First-principles data

interstitial O defect in the near-interface region of an amorphous Al2O3/bixbyite In2O3(001) stack, 0.0 Å into the amorphous Al2O3 from interface 2, bonded to 1 Al + 1 In + 1 O at charge +2, bonded to 4 In at charge -2 | HSE06 (remark: one site in one model; a metastable level; this method missed its lab check) | +1/0 transition level above the VBM of bixbyite In2O3: 1.07 eV | transition level below conduction band of bixbyite In2O3 (+1/0): 1.53 eV | thermodynamic transition level ε(+1/0) relative to the valence band maximum of amorphous Al2O3: 0.60 eV | E_CBM(a-Al2O3) − ε(+1/0): 4.84 eV